First-principles data

[PBE0-D3(BJ)//ωB97X-D3(BJ)] gas-phase conversion of MoO2Cl2 to MoO2(CH3S)Cl via protonolysis by CH3SH with release of HCl (remark: the same calculation in ωB97M-V missed its lab check on transition metals' reaction enthalpies): reaction enthalpy ΔHr (298 K) = 14.8 kJ/mol
[HSE06 ΔSCF on r2SCAN+rVV10 geometries] amorphous HfO2 with 6.7 F per nm², Cl atom (bonded to Si, and to Hf of the surface) of intact adsorbed SiCl4, coverage 0.84 per nm² (remark: its lab check passed, but had no case like this; one small patch, and a learned potential made the glass; the surface is metastable, as it has a lower form; at best metastable, as a reacted form is lower): Cl 2p3/2 BE (vs. E_vac of the adsorbate-free surface, one-point calibration to experiment) = 206.69 eV
[RPBE] cluster of 3 Sb atoms on the bare ZrN(100) surface, unreacted with the surface (remark: the same calculation in r2SCAN+rVV10 missed its lab check; the program warned about an electronic state): flat-lying to heaped or upright conversion energy = 1.06 eV
[HSE06] H interstitial at the SiO2/Si0.75Ge0.25(001) interface (Si0.75Ge0.25 strained to Si), depth of 0.9 Å in amorphous SiO2 from interface 2, 1 O neighbor(s) in charge state +1, 1 Si neighbor(s) in charge state -1 (remark: one site in one model; its rebonding leaves an atom further out short of a bond; a lower state of another sort isn't counted; this method missed its lab check; includes rebonding): vertical trap level above EV of Si0.75Ge0.25, charge state 0 → -1 = 0.93 eV, E(q = -1, geometry of q = 0) − E(q = -1, relaxed geometry) = 0.29 eV, ΔQ between the relaxed geometries of charge states 0 and -1 = 3.5 amu^½ Å
[RPBE] cobalt metal (Co) in Fm-3m, P hopping between interstitial positions, ferromagnetic, at the highest saddle point along the 3D diffusion path, P coordinated by 6 Co, host Co atoms relaxed off their lattice sites: vibrational quantum of P for the lower of two modes orthogonal to the reaction coordinate (rigid host) = 34 meV, higher P vibrational frequency ħω normal to the jump path in a rigid host lattice = 69 meV
[B3LYP-D4/C-PCM] the third transition state in the aqueous cleavage of the Si-O bond of Si(OH)3-OAl(OH)2(H2O) (a cluster model of a silicate of Al) by acid hydrolysis with H3O⁺, 3 further explicit waters, etchant at 1 mol/L, associative path; at this point: Si-O breaks: absolute value of the imaginary frequency = 69 cm⁻¹
[B2GP-PLYP-D3(BJ)//ωB97X-D3(BJ)] gas-phase dissociative ionization e⁻ + S(NMe2)2 → S(NMe2)⁺ + NMe2 + 2 e⁻ (remark: not checked against measurements): thermochemical onset at 0 K = 9.69 eV
[binary-encounter-Bethe (BEB) theory on G0W0 levels//ωB97X-D3(BJ)] gaseous ZrCpH3, name: (cyclopentadienyl)trihydridozirconium (remark: not checked against measurements): electron-impact total ionization cross section (TICS) at 10 eV = 0.0588 Å², electron-impact total ionization cross section (TICS) at 12 eV = 1.57 Å², electron-impact total ionization cross section (TICS) at 15 eV = 4.03 Å², electron-impact total ionization cross section (TICS) at 20 eV = 8.17 Å², electron-impact total ionization cross section (TICS) at 30 eV = 13.6 Å², electron-impact total ionization cross section (TICS) at 50 eV = 17.6 Å²